Calculated properties

When a surface O atom (bonded to Si, and to Ga of the adsorbate; accepting an H bond from O; 0.4 Å below the adsorbate-free surface's top heavy atom) beside the adsorbed product of the step O-H* + GaEt3 → O-GaEt2* + C2H6 on α-cristobalite SiO$_{2}$(101) with 4.9 Q³ silanols/nm² (coverage 0.61 per nm²) is calculated with r2SCAN on r2SCAN+rVV10 geometries (remark: the product may have lower forms), the Bader effective charge of oxygen in the ground state is -1.51 e and the net Bader charge of the core-ionized oxygen atom, core-hole charge included is -0.86 e.

When an O atom (in Cl2HHfO; bonded to H and Hf, and to Hf of the surface) of the adsorbed product of the step O-HfCl3* + H2O → O-HfCl2(OH)* + HCl (earlier: HfCl4 binds at O-H and loses Cl as HCl) on hydroxylated m-HfO$_{2}$($\bar{1}$11) with terminal and bridging OH coverages of 2.3 and 2.3 nm⁻² (coverage 0.76 per nm²) is calculated with r2SCAN on r2SCAN+rVV10 geometries (remark: the product may have lower forms), the Bader effective charge of oxygen in the ground state is -1.30 e, the net Bader charge of the core-ionized oxygen atom, core-hole charge included is -0.84 e and the Bader electrons gained by the adsorbate upon core-hole creation (overestimates the charge transfer) is 0.25.

We ran r2SCAN on r2SCAN+rVV10 geometries on a surface O atom (bonded to H and Al, and to Al of the adsorbate; 0.1 Å below the adsorbate-free surface's top heavy atom) beside intact adsorbed AlMe2Cl on a-Al$_{2}$O$_{3}$ functionalized with OH at 7.2 groups/nm² (coverage 0.90 per nm²) (remark: one small patch, and a learned potential made the glass; the surface is metastable, as it has a lower form; a bond of the surface opens) and found that its Bader effective charge of oxygen in the ground state is -1.53 e and its net Bader charge of the core-ionized oxygen atom, core-hole charge included is -1.05 e.

We ran r²SCAN on an aluminum dopant on a zirconium site paired with fluorine at an interstitial site in monoclinic zirconia (space group P2$_{1}$/c, no. 14) (charge -2, on the O site with 3 Zr at 2.05 to 2.16 Å) and found that its QTAIM charge of a single O atom 3.7 Å away from the defect centre is -1.46 e, its QTAIM charge of a single O atom 3.8 Å away from the defect centre is -1.39 e and its QTAIM charge of a single Zr atom 3.9 Å away from the defect centre is 2.65 e.